{"formula": "a-SiO2 (4.1 OH/nm²)", "case": "reaction O-H* + HfCl4 → O-HfCl3* + HCl at a full inhibitor layer of bis(dimethylamino)dimethylsilane (bound by SiMe2(NMe2)2 + H* → SiC4H12N* + C2H7N; 2.1 per nm²), 1.45 nm² supercell, gas pressure 10 Pa", "xc": "transition-state theory on optB88-vdW//r2SCAN+rVV10", "remark": "not checked against measurements; from a constrained structure, not a true saddle; one patch of a glass that a learned potential made; the slab has a lower form; the top may be a constrained point on the way into the layer; with estimated vibrations", "Arrhenius activation energy of the reaction from the adsorbed state (250 °C) [eV]": 0.51, "log10 of the rate constant of the reaction from the adsorbed state in s⁻¹ (250 °C)": 8.2, "log10 of the reverse rate constant in s⁻¹ (250 °C)": 9.8, "log10 of the reaction probability per collision (250 °C)": -0.4}
{"formula": "a-Si3N4 with 4.3 NH2/nm² and 4.3 NH/nm²", "case": "reaction MoF6 → MoF5* + F* at a full inhibitor layer of acetic acid (bound by AcOH + NH2* → C2H3O2* + NH3; 4.3 per nm²), 1.16 nm² supercell, gas pressure 10 Pa", "xc": "transition-state theory on r2SCAN+rVV10", "remark": "not checked against measurements; from a constrained structure, not a true saddle; its edge-sharing tetrahedra may be unusually reactive; one patch of a glass that a learned potential made; the slab has a lower form; with estimated vibrations", "Arrhenius activation energy of the reaction from the adsorbed state (400 °C) [eV]": 0.31, "log10 of the prefactor of the reaction from the adsorbed state in s⁻¹ (400 °C)": 11.0, "log10 of the rate constant of the reaction from the adsorbed state in s⁻¹ (400 °C)": 8.7, "log10 of the reverse rate constant in s⁻¹ (400 °C)": 6.4, "log10 of the forward rate per site in s⁻¹, ignoring the reverse reaction (400 °C)": 0.9}